Computed values

According to DFT (PBEsol), a neutral As-on-P antisite (site 3 of 4) in GaAl7P4As4 (P1) (32-atom cell, from the pure elements) has a formation energy E_f of 0.28 eV.
At the DFT (PBEsol) level, a neutral nickel vacancy (next to 2 Ni, 2 Pd and 6 Si) in PdNi7Ge2Si6 (Pm) (32 atoms per supercell) shows a density of states within about 0.4 eV of the Fermi energy of 0.303 states/eV per atom.
At the rVV10 level, a 2D form of Te2SeO7 (Pmn2_1) (2 layers thick) shows a CBM depth below vacuum of 5.49 eV.
According to hybrid DFT (HSE06), Zr5NbC5 (C2/m) (remark: doubtful: it includes the strain energy of another functional's geometry) has a formation energy from the elements of -0.90 eV/atom.
At the vdW-DF-cx level, the (101) face of AuAl (P4/nmm) (8.8 Å thick film) shows an electron work function of 4.14 eV.
At the MACE-MPA-0 (machine-learned potential) level, Ni7PdCu4Sn4 (Pmmm) shows a formation energy from the elements of -0.13 eV/atom.
At the hybrid DFT (HSE06) level, a sheet of WSnS4 (Pmmn) (1 layer) shows an electron work function of 6.16 eV.
According to optB88-vdW, ZrTi2MoZn2 (Cmmm) has a density of states within about 0.4 eV of the Fermi energy of 0.859 states/eV per atom.
According to hybrid DFT (HSE06), a neutral phosphorus vacancy in Pd8Zn2P (P4/mmm) (44 atoms per supercell) has a density of states within about 0.4 eV of the Fermi energy of 0.503 states/eV per atom.
According to DFT (r2SCAN), the (11-20) face of ordered Sn0.5Ge1.5C (P3m1) (7.2 Å thick film) has a surface energy of 0.98 J m-2.
At the DFT (PBEsol) level, a (001) slab of Ba3Au2Ge4 (about 9 Å thick, orientation given in the ordered crystal's axes, with lanthanum in place of the outermost barium) shows an electron work function of 3.87 eV.
According to DFT (r2SCAN), the (110) surface of MgYPdAu (F-43m) (9.6 Å film) has a density of states within about 0.2 eV of the Fermi energy of 0.603 states/eV per atom.
According to DFT (PBEsol), the (10-11) surface of Mn2Fe4Ni (R-3m) (10.5 Å film) (remark: doubtful) has a ⟨d_NN⟩ of 2.387 Å, a slab thickness d between the centres of the outermost atoms of 10.22 Å and a smallest interatomic separation of 2.345 Å.
According to DFT (PBEsol), the (100) surface of TiIr2Ga (I4/mmm) (8.1 Å film) has a surface energy of 2.68 J m-2.
According to hybrid DFT (HSE06), BaMgSeSO8 (R3) has an electron band mass of 0.63 m₀.
At the AM05 level, the (001) face of MgYGe (I4/mmm) (22.7 Å thick film) shows a density of states within about 0.2 eV of the Fermi energy of 0.282 states/eV per atom.
According to hybrid DFT (HSE06), a (10-11) slab of Cr8Ru5 (with a thickness of about 8 Å) has a density of states within about 0.2 eV of the Fermi energy of 0.722 states/eV per atom.
At the DFT (PBEsol) level, Cu5Ge (C2/m) (remark: without LO-TO splitting) shows a highest phonon wavenumber at q = 0 (without LO–TO splitting) of 237 cm⁻¹.
According to DFT (PBEsol), a silicon-for-aluminum substitution (site 2 of 6) in AgCu3Al6 (P3m1) (1 in every 18 substituted) has a density of states within about 0.4 eV of the Fermi energy of 0.299 states/eV per atom.
At the SevenNet-l3i5 (machine-learned potential) level, ordered Sn3.5Ge0.5Si3C (Pm) shows a formation energy from the elements of 0.40 eV/atom.
According to DFT (r2SCAN), a neutral Ir vacancy (site 2 of 3) in Sr2Ir4InGe3 (P-4m2) (30-atom cell) has a mean radial displacement of the defect's first coordination shell (positive outward) of -0.099 Å and a maximum change in position of a host atom of 0.127 Å.
At the revTPSS level, the (11-20) surface of Pb4SnSSe4 (R3m) (8.5 Å film) shows a computed band gap of 1.13 eV.
According to PET-MAD-S 1.6 (machine-learned potential), In3GaBNP4 (Cm) has a bulk modulus K of 85 GPa.
According to DFT (r2SCAN), ordered Zr0.5Ti0.5AsTe (Imm2) has a density of states within about 0.2 eV of the Fermi energy of 0.107 states/eV per atom.